DFT results

1. RhGaAl (I4mm): r2SCAN meta-GGA unscreened plasma energy of free electrons 4.81 eV, least unscreened plasma energy over polarisations 4.35 eV, lowest plasmon 1.01 eV, interband onset 1.01 eV, width of clear window above plasmon 0.00 eV, sunlight absorbed by an opaque piece 54 %
2. CaMg9Au3 (C2/m): r2SCAN meta-GGA elastic constant (C11) 96.4 GPa, elastic constant (C12) 34.9 GPa, elastic constant (C13) 39.5 GPa, elastic constant (C22) 82.0 GPa, elastic constant (C23) 48.1 GPa, elastic constant (C33) 87.9 GPa